We ran optB88-vdW//rev-vdW-DF2 on IrF6* → IrF5* + F* on Ir(111) precovered with 21.3 B/nm² (1.03 nm² cell) (remark: the same calculation in rev-vdW-DF2 missed its lab check on clean surfaces' barriers; the surface itself rearranges; the search may have missed a lower arrangement of the layer; it binds differently on the clean surface) and found that its energy of the transition state less that on the clean surface, both relative to the gas is -2.53 eV. We ran rev-vdW-DF2 on N2H4* + Cl* → NH2NH* + HCl* over Mo(321) at an Cl precoverage of 7.2 per nm² (1.11 nm² cell) (remark: this method missed its lab check on clean surfaces' barriers; the barrier may be too high, as the path starts above the reactants' lowest state; it binds differently on the clean surface; the clean surface's value is doubtful) and found that its energy of the transition state less that on the clean surface, both relative to the gas is 0.55 eV. We ran rev-vdW-DF2 on H abstraction from N2H4* forming NH2NH* and H* on Ru(10-15) functionalized with 1.8 acac per nm² (1.69 nm² cell, acac: acetylacetonate) (remark: this method missed its lab check on clean surfaces' barriers; the clean surface's cell may differ in width) and found that its energy of the transition state less that on the clean surface, both relative to the gas is -0.32 eV. We ran RPBE//rev-vdW-DF2 on the surface reaction CH3CH(CH3)OH_ads → CH3CH(CH2)OH_ads + H_ads on Rh(111) with 3.0 × 10¹⁴ cm⁻² of preadsorbed CH2CHCH2 (1.01 nm² cell) (remark: it binds differently on the clean surface) and found that its energy of the transition state less that on the clean surface, both relative to the gas is 0.72 eV.